DFT results

DFT-HSE06 gives Pd3Pt2 in I4/mmm a minimum optical phonon frequency ω_min at the Γ point (imaginary modes negative) of 66.38 cm^-1.